First-principles data

tetragonal In6IrMg2Sc2 [P4/mmm, #123], 193Ir Mössbauer spectrum by r²SCAN => quadrupolar splitting for Ir 0.33 mm/s, V_zz(Ir) 2.12 ×10²¹ V/m², Ir quadrupolar asymmetry parameter η_Q 0.00
monoclinic Ga3Ir2Mg2 [C2/m, #12] by r²SCAN => energy above the convex hull 43 meV per atom